First-principles data

RuGe2 (space group Fm-3m) by DFT-PBE -> average DOS within approximately ±0.2 eV of the Fermi level 0.801 states/eV per atom, average band velocity magnitude at EF 4.596 10⁵ m/s
AlNiCo2(100) surface (space group I4/mmm), thickness t = 3.5 Å by DFT-PBE -> average DOS within approximately ±0.2 eV of the Fermi level 0.847 states/eV per atom, degree of spin polarisation around EF -49.90 %, maximum atom-resolved spin moment 1.613 μ_B
ZrHf4C5(110) surface (space group C2/m), thickness t = 6.2 Å by DFT-PBE -> average DOS within approximately ±0.2 eV of the Fermi level 0.253 states/eV per atom
TiB(001) surface (space group Pnma), thickness t = 4.5 Å by DFT-PBE -> average DOS within approximately ±0.2 eV of the Fermi level 0.992 states/eV per atom
heazlewoodite (Ni3S2), (0001)-oriented surface, thickness t = 9.3 Å by DFT-r2SCAN -> average DOS within approximately ±0.2 eV of the Fermi level 0.788 states/eV per atom
ZnPt3, thin film exposing the (111) face, slab thickness of about 9 Å by DFT-PBE -> average DOS within approximately ±0.2 eV of the Fermi level 0.970 states/eV per atom
HfTa2C3, (001) film, about 10 Å thick ({110} on the underlying cubic axes), with W for the outermost Ta by DFT-r2SCAN -> average DOS within approximately ±0.2 eV of the Fermi level 0.306 states/eV per atom
WC-type NbN (space group P-6m2), (11-20) surface, 5.9 Å film by DFT-PBE -> average DOS within approximately ±0.2 eV of the Fermi level 0.628 states/eV per atom
CoFe4(001) surface (space group I4/mmm), thickness t = 7.1 Å by AM05 -> average DOS within approximately ±0.2 eV of the Fermi level 1.217 states/eV per atom, degree of spin polarisation around EF -74.48 %, maximum atom-resolved spin moment 3.052 μ_B
SnCuO2 (space group P4mm), sheet, 2 layers by vdW-DF-cx (remark: doubtful) -> average DOS within approximately ±0.2 eV of the Fermi level 0.401 states/eV per atom
Li2F (space group P-3m1) by DFT-PBE -> average DOS within approximately ±0.2 eV of the Fermi level 0.136 states/eV per atom
TiSi(010) surface (space group Cmmm), thickness t = 8.3 Å by DFT-PBE -> average DOS within approximately ±0.2 eV of the Fermi level 0.827 states/eV per atom
MoTaS2Te2 (space group Cm), isolated sheet, 2L by PBE+D3(BJ) -> average DOS within approximately ±0.2 eV of the Fermi level 0.734 states/eV per atom
fluorite-type Al2Pt (space group Fm-3m) by PW91 -> average DOS within approximately ±0.2 eV of the Fermi level 0.393 states/eV per atom, average band velocity magnitude at EF 9.919 10⁵ m/s
VGe2 (space group P6222) by DFT (LDA) -> average DOS within approximately ±0.2 eV of the Fermi level 0.648 states/eV per atom
BiInAg(010) surface (space group Imm2), thickness t = 6.3 Å by DFT-r2SCAN -> average DOS within approximately ±0.2 eV of the Fermi level 0.497 states/eV per atom
LiSc (space group P4/nmm), (100) surface, 6.4 Å film by BLYP -> average DOS within approximately ±0.2 eV of the Fermi level 1.065 states/eV per atom
hcp Cd(0001) surface, thickness t = 15.9 Å by RPBE -> average DOS within approximately ±0.2 eV of the Fermi level 0.366 states/eV per atom
ScLa3, thin film exposing the (0001) face, slab thickness of about 8 Å by DFT-PBEsol -> average DOS within approximately ±0.2 eV of the Fermi level 2.002 states/eV per atom
RuRhAl2 (space group P4/mmm), (110) surface, 4.2 Å film by DFT-r2SCAN -> average DOS within approximately ±0.2 eV of the Fermi level 0.774 states/eV per atom
VNbC2 (space group P-6m2) by DFT-PBEsol -> average DOS within approximately ±0.2 eV of the Fermi level 0.488 states/eV per atom, average band velocity magnitude at EF 4.353 10⁵ m/s
Mn(111) surface (space group Fm-3m), thickness t = 6.1 Å by DFT-PBE (remark: doubtful) -> average DOS within approximately ±0.2 eV of the Fermi level 1.712 states/eV per atom
TiTaC2(110) surface (space group P4/mmm), thickness t = 4.4 Å by DFT-PBE -> average DOS within approximately ±0.2 eV of the Fermi level 0.364 states/eV per atom
orthorhombic PtSi(001) surface (space group Pnma), thickness t = 11.8 Å by DFT-PBE -> average DOS within approximately ±0.2 eV of the Fermi level 0.277 states/eV per atom
SnGe (space group R-3m) by DFT (LDA) (remark: doubtful) -> average DOS within approximately ±0.2 eV of the Fermi level 0.063 states/eV per atom
NbTaTiC3(110) surface (space group I4mm), thickness t = 8.8 Å by DFT-PBEsol -> average DOS within approximately ±0.2 eV of the Fermi level 0.249 states/eV per atom
MnP-type RhGe(001) surface, thickness t = 16.1 Å by DFT-PBE -> average DOS within approximately ±0.2 eV of the Fermi level 0.422 states/eV per atom
TiSiGe(110) surface (space group F222), thickness t = 6.3 Å by DFT-r2SCAN -> average DOS within approximately ±0.2 eV of the Fermi level 0.457 states/eV per atom
Hf2CN (space group R-3m) by DFT-PBEsol -> average DOS within approximately ±0.2 eV of the Fermi level 0.220 states/eV per atom, average band velocity magnitude at EF 9.127 10⁵ m/s
Al2Ti(001) surface (space group Cmcm), thickness t = 3.8 Å by DFT-r2SCAN -> average DOS within approximately ±0.2 eV of the Fermi level 1.145 states/eV per atom
Cu(110) surface, thickness t = 5.0 Å by DFT (LDA) (remark: doubtful) -> average DOS within approximately ±0.2 eV of the Fermi level 0.352 states/eV per atom
La, thin film exposing the (10-10) face, approximately 10 Å thick, with Li on the outermost La sites by DFT-PBEsol -> average DOS within approximately ±0.2 eV of the Fermi level 1.254 states/eV per atom